Calculated properties

Si-H bond scission in Si(SiH3)F2-H by HF2⁻ and NH4⁺ in aqueous solution (model of silicon), with 3 extra water molecules treated explicitly, 1 mol L⁻¹ preassembled etchant, via an associative pathway by DLPNO-CCSD(T)/CBS//B3LYP-D4 plus ωB97M-V/SMD solvation (remark: this method missed its lab check; no saddle was found, so a constrained structure stands in for it) → activation free energy from the separated reactants to the first transition state (Si–F bond formation) at 25 °C 34.2 kJ/mol
RhSi (rhodium silicide) [Pnma], W interstitial migration, b is the shortest and c the longest lattice vector by r2SCAN meta-GGA → Bader charge on W at the saddle point 0.44 e, transition-state tungsten magnetic moment 0 Bohr magnetons, relaxation volume at the saddle point 22.2 Å³, minimum W-Si distance at the transition state 2.36 Å, minimum W-Rh distance at the transition state 2.46 Å